DFT results

According to transition-state theory on RPBE-D3(0) on r²SCAN+rVV10 geometries, one O atom on free-standing monolayer h-BN with a 21.8° tilt boundary of pentagons and heptagons, with B-B bonds (the relaxed defect's two sides differ, and one is called the upper) (remark: not checked against measurements; bonds of the sheet break open; only between two bound sites, not for getting free; leaving the opening costs more; rough, by a factor of ten or more; no tunnelling) has a log₁₀ of the TST rate in s⁻¹ for crossing the sheet, starting where a guest arriving from above lands, 25 °C of -26.0 and a log₁₀ of the TST rate in s⁻¹ for crossing the sheet, starting where a guest arriving from above lands, 400 °C of -4.3.